Simulation summary

Crystal & Space group & System & Functional & net magnetization [μB per atom] \\
\hline
thiospinel FeIn2S4 & - & antiferromagnetic order between adjacent (001) planes & GGA-PBEsol & 0.0 \\
MnFe2Co2Ni7 & P-4m2 & - & MS2 & 1.4 \\
LiAgCo2O4 & P63/mmc & - & r²SCAN & 0.0 \\
CoPtNi & Imm2 & (001) in-plane biaxial strain of +2% & GGA-PBE & 1.0 \\
VWS4 & P-6m2 & - & PBE+D3(BJ) & 0.1 \\
Ni3SnTeO8 & Fdd2 & - & r²SCAN & 0.2 \\
infinite-layer SrFeO2 & - & - & GGA-PBEsol & 0.8 \\
CrTiHfN3 & Imm2 & - & BLYP & 0.3 \\